First-principles data

Calculations on neutral gallium on the iridium site (9-fold site) in Ga1 Ir4 Y4 (C2/m) (27-atom cell, from the pure elements) with LDA (remark: doubtful: it includes the strain energy of another functional's geometry) yield a defect formation energy of -0.04 eV. With HISS, we obtain for a vanadium substitutional on tellurium in a sheet of Se6 Te1 Ti2 (1 in 5) (remark: doubtful) a conduction band minimum below the vacuum level of 6.13 eV. Calculations on As1 Bi2 La8 P3 Te2 (C2/m) with r2SCAN+SOC yield a N(E) within ~0.4 eV of E$_{F}$ of 0.343 states/eV per atom. With r2SCAN, we obtain for a (001) surface slab of Au2 Ga5 (about 10 Å thick (on the ordered crystal's own axes), with Hg for the outermost Au) a vacuum work function of 4.21 eV. With PBEsol, we obtain for a neutral palladium-site vacancy (next to 12 Au) in Au7 Pd3 (C2/m) (30-atom cell, Au-rich) a defect formation energy of 0.67 eV. With PBEsol+DMFT, we obtain for a (110) surface slab of MoP (molybdenum monophosphide) (about 8 Å thick, with N for the outermost P) a largest long-lived d-shell local moment in the paramagnetic state of 0.603 μB, a largest instantaneous d-electron local moment of 1.916 μB and a quasiparticle mass renormalization of 1.400. Calculations on Mg5LaAg4 (P4/mmm) with PET-MAD-S 1.6 (machine-learned potential) yield a c$_{44}$ of 46.43 GPa, a Poisson's ratio (Hill) of 0.287, a longitudinal wave velocity of the polycrystalline aggregate of 3.926 km/s, a transverse elastic wave velocity in the polycrystal of 2.147 km/s and a Θ$_{D}$ (elastic) of 261.9 K. Calculations on the (10$\bar{1}$1) surface plane of Ag3 Mg2 Sc2 (R$\bar{3}$m) (8.1 Å film) with rev-vdW-DF2 (remark: doubtful: it includes the strain energy of another functional's geometry) yield a surface energy σ of 1.19 J/m2. With PBEsol, we obtain for As1 Cs2 H4 O8 P1 (C2) (remark: doubtful) a directionally averaged hole effective mass (harmonic mean) of 5.386 m_e. With PBEsol, we obtain for a cadmium substitutional on bismuth in Bi2 Mn1 S4 (I4$_{1}$/amd) (1 in 8) (remark: doubtful) a cell spin magnetic moment of 0.069 μB and a maximum local spin moment of 3.862 μB. With PBEsol, we obtain for ordered Mo$_{0.125}$W$_{0.875}$N (Imm2) a mean atomic volume of 10.0 Å³/atom. With r2SCAN+rVV10, we obtain for the (1 0 0) surface plane of Pb3 S1 Se2 (P2$_{1}$/m) (14.8 Å film) an ionization potential (IP) of 4.95 eV. With r2SCAN+D3(BJ), we obtain for Nb3 S1 Se1 (Cmcm) a mean atomic volume of 18.5 Å³/atom. Calculations on Al3 Ba1 Mn1 (Pm$\bar{3}$m) with HSE06 yield a theoretical electronic band gap of 0.00 eV. Calculations on Ga6 In1 N2 P2 Sb3 (Cm) with PBEsol yield a heat of formation of -0.07 eV per atom. Calculations on the (0 1 0) surface plane of Cd2 Hg3 S3 Se2 (Imm2) (4.2 Å film) with r2SCAN+D3(BJ)-ATM yield a surface energy σ of 0.32 J/m2. Calculations on a sodium substitutional on silver (5-fold site) in Ag6 O8 S1 Si1 (I4$_{1}$/amd) (1 in 12) with PBEsol yield a ΔE$_{sub}$ of -2.59 eV. With SCAN+rVV10, we obtain for Se substituting for Br (2-fold site) in RbLaTl2Br6 (R3) (16.7% Se) a cell spin magnetic moment of 1 μB and a maximum local spin moment of 0.345 μB. With r2SCAN, we obtain for a neutral Al vacancy (next to 2 As and 2 Sb) in Ga3Al3As2Sb4 (Pmm2) (24-atom cell, from the pure elements) (remark: doubtful) a defect formation energy of 2.93 eV. With r2SCAN, we obtain for Al1 C1 Fe1 Ni2 (P4/mmm) (remark: doubtful) a polycrystalline shear modulus in the Voigt-Reuss-Hill approximation of 93.70 GPa, a VRH-averaged elastic modulus E of 242.9 GPa, a c$_{11}$ of 401.9 GPa, a c$_{12}$ of 126.5 GPa, a c$_{13}$ of 92.79 GPa and a c$_{33}$ of 363.9 GPa. With HSE06, we obtain for P substituting for Te (next to 4 Cd) in MgCd5Te6 (P2) (1 in 12) a theoretical widest band gap in the vicinity of the Fermi level of 1.769 eV and a theoretical electronic gap between occupied and empty levels of 0.000 eV. Calculations on Fe2 Ga3 Ir4 Pd2 Ti4 Zn1 (Fmm2) with r2SCAN yield a density of 11.61 g/cm³, a mean NN distance of 2.601 angstrom, an a of 8.234 angstrom, a unit-cell edge length b of 8.249 angstrom, a c-axis lattice parameter of 13.14 angstrom and an avg. distance from Zn to its 14 NNs of 2.810 angstrom. With SCAN+rVV10, we obtain for the (1 0 0) surface plane of Ba1 O3 Pt1 Sr1 (C2/m) (19.4 Å film) an ionization potential (IP) of 2.29 eV. With r2SCAN, we obtain for a lanthanum substitutional on strontium (site 2 of 2) in As5 Au1 Sr8 (I$\bar{4}$) (1 in 16) (remark: doubtful: the result may have an error that comes from the set-up or the analysis) a maximum local spin moment of 0.111 μB. Calculations on La1 Pd4 Zn1 (Cmmm) with HSE06 yield a N(E) within ~0.4 eV of E$_{F}$ of 0.264 states/eV per atom. With HSE06, we obtain for Ta substituting for Ir in NbIr (P4/mmm) (1 in 16) a N(E) within ~0.4 eV of E$_{F}$ of 0.517 states/eV per atom. Calculations on the (10-10) surface of HfIrIn (P-62m) (8.8 Å film) with r2SCAN yield a mean NN distance of 2.628 angstrom, a film thickness (nucleus to nucleus) of 7.873 angstrom and a closest atom–atom distance of 2.529 angstrom. With HISS, we obtain for a (110) surface slab of Au3 Sb1 Sn2 (about 13 Å thick (on the ordered crystal's own axes)) a vacuum work function of 4.53 eV. With SevenNet-l3i5 (machine-learned potential), we obtain for Ge2 Hf1 O8 Zr1 (P$\bar{1}$) a heat of formation of -2.45 eV per atom. With PET-OMat-S (machine-learned potential), we obtain for the (010) surface of Sc7Ge2Te2 (Imm2) (6.9 Å film) a surface energy σ of 1.36 J/m2. With GW (G0W0 from PBEsol), we obtain for a sulfur substitutional on selenium in Cd1 Mg1 Se4 Zn2 (I$\bar{4}$2m) (1 in 16) a theoretical widest band gap in the vicinity of the Fermi level of 2.107 eV and a theoretical electronic gap between occupied and empty levels of 2.107 eV. With r2SCAN, we obtain for neutral platinum on the magnesium site (site 1 of 2) in Al1 Mg4 Pt5 (P4/mmm) (40-atom cell, from the pure elements) a defect formation energy of 1.61 eV.